Sn<sub>2</sub>SiTeSe<sub>2</sub>S (space group Cm) by HSE06 hybrid DFT → computed VBM–CBM gap 1.48 eV
NaGaPH (space group Cmc2<sub>1</sub>) by HSE06 hybrid DFT → computed VBM–CBM gap 2.80 eV
ScCoPt<sub>2</sub> (space group P4/mmm) by SOGGA11 → computed VBM–CBM gap 0.00 eV
YAu<sub>2</sub>In (space group P6<sub>3</sub>/mmc) by HSE06 hybrid DFT → computed VBM–CBM gap 0.00 eV
Gd<sub>2</sub>CuO<sub>4</sub> (space group I4/mmm) by HISS → computed VBM–CBM gap 0.00 eV [expt.: optical gap = 1.36 eV]
ordered SiSe<sub>0.75</sub>S<sub>0.25</sub> (space group C2) by HSE06 hybrid DFT → computed VBM–CBM gap 0.63 eV
La<sub>5</sub>IrGa<sub>2</sub> (space group Pbam) by HSE12s → computed VBM–CBM gap 0.00 eV
ordered NiRuCo<sub>2</sub>Si<sub>1.5</sub>Ge<sub>0.5</sub> (space group Pm) by HSE06 hybrid DFT → computed VBM–CBM gap 0.00 eV
GeC<sub>2</sub>N<sub>4</sub> (space group Pn-3m) by GW (G0W0@r2SCAN) → computed VBM–CBM gap 6.93 eV
Hf<sub>5</sub>Pd<sub>3</sub> (space group P4/mmm) by HSE06 hybrid DFT → computed VBM–CBM gap 0.00 eV
MnSbO4 (space group P2/c) by HSE06 hybrid DFT (remark: doubtful) → computed VBM–CBM gap 2.16 eV
CoPd<sub>4</sub>Al<sub>5</sub> (space group P4/mmm), (101)-oriented surface, slab thickness = 8.7 Å by HSE06 hybrid DFT → computed VBM–CBM gap 0.00 eV
Ca<sub>2</sub>GeP<sub>2</sub> (space group Cmc2<sub>1</sub>), (100)-oriented surface, slab thickness = 3.8 Å by r2SCAN meta-GGA → computed VBM–CBM gap 1.27 eV
Ba<sub>2</sub>NiGe (space group R3m), (11-20)-oriented surface, slab thickness = 8.5 Å by rev-vdW-DF2 → computed VBM–CBM gap 0.00 eV
TiSnS3Se (space group Imm2), (110) surface, 10.1 Å film by HSE06 hybrid DFT → computed VBM–CBM gap 1.35 eV
BaNiZnAs<sub>2</sub> (space group I-4m2), (100)-oriented surface, slab thickness = 6.1 Å by DFT (PBEsol) → computed VBM–CBM gap 0.00 eV
LiO<sub>3</sub> (space group Imm2), (010)-oriented surface, slab thickness = 7.5 Å by HISS → computed VBM–CBM gap 0.00 eV
Ru<sub>4</sub>Ir<sub>4</sub>Ni (space group I4/mmm) by HSE06 hybrid DFT → computed VBM–CBM gap 0.00 eV
Sc2Ta3C4 (space group C2/m) by HSE12 → computed VBM–CBM gap 0.00 eV
Sr<sub>2</sub>CaMg<sub>3</sub> (space group P4/mmm) by HSE06 hybrid DFT → computed VBM–CBM gap 0.00 eV
V<sub>2</sub>Pt (space group Fmmm), (001)-oriented surface, slab thickness = 17.6 Å by LDA (VWN) → computed VBM–CBM gap 0.00 eV
Fe<sub>2</sub>PtNi (space group I4/mmm), (100)-oriented surface, slab thickness = 7.3 Å by PBEsol+DMFT → computed VBM–CBM gap 0.00 eV
TiTa<sub>5</sub>W<sub>6</sub> (space group Immm), (001)-oriented surface, slab thickness = 13.6 Å by HSE06 hybrid DFT → computed VBM–CBM gap 0.00 eV
ordered ScSe<sub>0.8</sub>S<sub>0.2</sub> (space group Immm), (010)-oriented surface, slab thickness = 10.7 Å by HSE12s → computed VBM–CBM gap 0.00 eV